First-principles data

At the r2SCAN level, Y12Ni6Te [Im-3] shows a zz component of the Te electric-field-gradient tensor in its principal axis system of 0.00 ×10²¹ V/m².
At the r2SCAN level, Sr$_{6}$Pt$_{2}$N [P2$_{1}$/c] shows a zz component of the N electric-field-gradient tensor in its principal axis system of 1.22 ×10²¹ V/m², an EFG asymmetry (N) of 0.33, an unsigned quadrupole coupling constant (QCC) of N of 0.604 MHz and a highest-frequency N NQR line of 0.503 MHz.